Simulation summary

Calculations on the reaction Mo(C6H6)2 → C12H11Mo* + H* (by C-H scission) at a full inhibitor layer of aniline (bound by aniline → C6H6N* + ½ H2; 2.7 per nm²), less one molecule per cell, on bare W(110) surface (surface cell area 1.48 nm²) with optB88-vdW//r2SCAN+rVV10 (remark: not checked against measurements; a spectator ligand has slipped on or left its metal; a structure isn't fully relaxed; an unconfirmed saddle; other bonds change too) yield an E_TS relative to the separated reactants of -1.31 eV and a shift of the transition-state energy by the inhibitor, inhibited less uninhibited surface, each at its best site of 1.55 eV.